Simulation summary

compound, symmetry, functional, density of states N(E) averaged over approximately E_F ± 0.4 eV [states/eV per atom]
tetragonal Pt2ScY, #123, DFT-LDA, 0.606